r2SCAN+SOC predicts that a tin-for-zinc substitution (6-fold site) in Zr₃Zn₃N [No. 227] (site fraction 1/12) has a mean density of states in a window of roughly ±0.4 eV centred on EF of 0.580 states/eV per atom.
r²SCAN gives a neutral hafnium vacancy defect in HfNb₂VC₄ [No. 139] (32-atom host supercell) a mean density of states in a window of roughly ±0.4 eV centred on EF of 0.341 states/eV per atom.
r²SCAN gives a neutral aluminum-on-ruthenium antisite defect (site 2 of 2) in Ru₃CoNi₂Al₆ [No. 139] (24-atom host supercell) a mean density of states in a window of roughly ±0.4 eV centred on EF of 0.328 states/eV per atom.
r2SCAN+SOC predicts that a copper-for-gold substitution in La₃Au₂Ag₃ [No. 157] (site fraction 1/6) has a mean density of states in a window of roughly ±0.4 eV centred on EF of 0.722 states/eV per atom.
r2SCAN+SOC gives a neutral Au vacancy in Heusler ZrAu2In [Fm-3m] (32-atom cell) a mean density of states in a window of roughly ±0.4 eV centred on EF of 0.322 states/eV per atom.
HSE06 gives Mo₂WPt₆Cu₂Ni [No. 38] a mean density of states in a window of roughly ±0.4 eV centred on EF of 0.537 states/eV per atom and an E_mix (ref. Mo₂WPt₆Cu₃ and Mo₂WPt₆Ni₃, both Cmmm) of 1.116 meV atom⁻¹.
HSE06 predicts that neutral hydrogen at an interstitial site in La₂Ni₃AuAs₄ [No. 115] (30-atom host supercell) has a mean density of states in a window of roughly ±0.4 eV centred on EF of 0.307 states/eV per atom.
r²SCAN gives a palladium-for-platinum substitution (next to 3 Ca, 3 In, 1 La and 4 Pt) in CaLaPt₄In₂ [No. 187] (site fraction 1/16) a mean density of states in a window of roughly ±0.4 eV centred on EF of 0.410 states/eV per atom.
PBEsol gives Cu substituting for Mn in MnFeIr2Co2Ga2 [P-4m2] (1 in 4) a mean density of states in a window of roughly ±0.4 eV centred on EF of 0.560 states/eV per atom, a spin polarisation of the electronic states near the Fermi level of 8.99 % and a maximum spin magnetic moment on a single atom of 3.092 μ_B.
optB86b-vdW predicts that cubic TaC has a mean density of states in a window of roughly ±0.4 eV centred on EF of 0.316 states/eV per atom.
r2SCAN+SOC gives an antimony-for-tin substitution in SnGe₁₁ [No. 146] (site fraction 1/4) a mean density of states in a window of roughly ±0.4 eV centred on EF of 0.162 states/eV per atom.
HSE12s gives FeAl₂ [No. 227] a mean density of states in a window of roughly ±0.4 eV centred on EF of 0.291 states/eV per atom.
r2SCAN+SOC predicts that a gold-for-ruthenium substitution in B2 TiRu (site fraction 1/16) has a mean density of states in a window of roughly ±0.4 eV centred on EF of 0.401 states/eV per atom.
PBEsol predicts that an oxygen-for-nitrogen substitution in La₃AlN [No. 166] (site fraction 1/7) has a mean density of states in a window of roughly ±0.4 eV centred on EF of 0.585 states/eV per atom.
HSE06 gives a niobium-for-hafnium substitution (site 2 of 3) in Hf₃W₃C₄Si₂ [No. 156] (11.1% Nb-doped) (remark: doubtful: the cells may differ in a second way, such as a distortion that only some of them made, so their differences needn't come from the stated change) a mean density of states in a window of roughly ±0.4 eV centred on EF of 0.267 states/eV per atom.
vdW-DF-C09 gives Au substituting for Ir in Sr2CaLaIr [P4/mmm] (1 in 6) a mean density of states in a window of roughly ±0.4 eV centred on EF of 0.773 states/eV per atom.
HSE06 gives a neutral tantalum-on-vanadium antisite defect in V₂TaNbO₈ [No. 71] (36-atom host supercell) a mean density of states in a window of roughly ±0.4 eV centred on EF of 0.055 states/eV per atom, a spin polarisation of the electronic states near the Fermi level of 65.13 %, a M_tot per cell of 12 μ_B and a maximum spin magnetic moment on a single atom of 1.683 μ_B.
HSE12+SOC predicts that a neutral Ti-on-Ta antisite (site 2 of 2) in Ta3Nb2TiC6 [P-1] (24-atom cell) has a mean density of states in a window of roughly ±0.4 eV centred on EF of 0.263 states/eV per atom.
LDA predicts that Sn2SiGe3 [I-4m2] has a mean density of states in a window of roughly ±0.4 eV centred on EF of 0.065 states/eV per atom.
r²SCAN predicts that Pd₃Ni₃Ag₂Sn₄ [No. 10] has a mean density of states in a window of roughly ±0.4 eV centred on EF of 0.356 states/eV per atom.
r²SCAN predicts that a neutral nitrogen vacancy defect (next to 3 Hf and 3 Zr) in Hf₂Zr₂N₃ [No. 2] (28-atom host supercell) has a mean density of states in a window of roughly ±0.4 eV centred on EF of 0.391 states/eV per atom.
r2SCAN+rVV10 predicts that a neutral barium vacancy defect in Ba₃SnN [No. 194] (30-atom host supercell) has a mean density of states in a window of roughly ±0.4 eV centred on EF of 0.909 states/eV per atom.
r²SCAN gives SiTe [No. 164] a mean density of states in a window of roughly ±0.4 eV centred on EF of 0.210 states/eV per atom.
PBEsol predicts that Hf2Nb2CN3 [P2/m] has a mean density of states in a window of roughly ±0.4 eV centred on EF of 0.366 states/eV per atom.